Calculated properties

V_P-H complex near the interface of Al2O3 on In-terminated InP(001), interface 1 (cation-terminated upper (001) face of InP under Al2O3), 2.0 Å into InP by TASK (remark: one site in one model; the passivant doesn't stay bonded at the defect; includes a wider rearrangement of the stack; its depth differs with its charge; the same calculation in HSE06 missed its lab check) => +2/0 CTL relative to the InP VBM 0.47 eV